Simulation summary

Crystal; Space group; Functional; Result
Ta3RuSn2C; Fd-3m, cubic; PBEsol; bulk elastic modulus 219 GPa
cubic Laves phase TaCr2; -; r2SCAN; total magnetic moment per atom 0.0 μB per atom